## CsBSe3 [P21/c]
r2SCAN+rVV10 results
magnetic moment: 0.00 μB/atom

## La16Bi15ScO48 [R3]
B3LYP results
magnetic moment: 0.00 μB/atom

## ZnCoB4C16N16 [P-3m1]
r2SCAN+rVV10 results
remark: the magnetic order is undecided
magnetic moment: 0.08 μB/atom

## Zr5NiSn3 [P63/mcm]
DFT-PBEsol results
magnetic moment: 0.00 μB/atom

## Ta6OsPt [Pm-3]
DFT-r2SCAN results
magnetic moment: 0.00 μB/atom

## Ca2Cu4GaSi3 [P4mm]
DFT-r2SCAN results
magnetic moment: 0.00 μB/atom

## Ti53GaC27N27 [P1]
DFT-r2SCAN results
magnetic moment: 0.00 μB/atom

## Ba4Ti3O10 [Fmm2]
DFT-HSE06 results
magnetic moment: 0.00 μB/atom

## shandite-type Ni3In2Se2
r2SCAN+rVV10 results
magnetic moment: 0.00 μB/atom

## K2SnSe3 [Cmce]
r2SCAN+rVV10 results
magnetic moment: 0.00 μB/atom

## Li8Hg [I4/mmm]
DFT-r2SCAN results
magnetic moment: 0.00 μB/atom

## Sr4GeAs4 [P-43n]
r2SCAN+rVV10 results
magnetic moment: 0.00 μB/atom

## Sr15MgSn16O48 [I-42m]
DFT-HSE06 results
magnetic moment: 0.00 μB/atom

## Rb2Cu2ThS4 [C2/m]
DFT-r2SCAN results
magnetic moment: 0.00 μB/atom

## Na2ZnSnS4 [Pc]
DFT-r2SCAN results
magnetic moment: 0.00 μB/atom

## TiPd2 [I4/mmm]
DFT-PBEsol results
magnetic moment: 0.00 μB/atom